Ruddlesden-Popper Sr3Ti2O7 (stress-free) was studied in DFT-PBEsol (remark: not checked against measurements), where its energy relative to 2 perovskite SrTiO3 + 1 rock-salt SrO equals -241.8 meV per formula unit.